{"formula": "CCHCCO/Ru(101̄5) adsorption system", "xc": "rev-vdW-DF2", "nearest-neighbour C_ads–Ru_surf distance [Å]": 1.99, "nearest-neighbour O_ads–Ru_surf distance [Å]": 2.13, "maximum C–C bond distance in the adsorbate [Å]": 1.44, "d(C–H) in the adsorbate [Å]": 1.10, "d(C–O) in the adsorbate [Å]": 1.29}